Simulation summary

WC run on Pb3CdSe4 (space group R-3m) finished: computed minimum direct band gap = 0.316 eV